Calculated properties

At the optB88-vdW level, ScGaN2 (R-3m) (+0.5% equibiaxial strain in (10-10)) shows a volume of 10.7 Å³ per atom.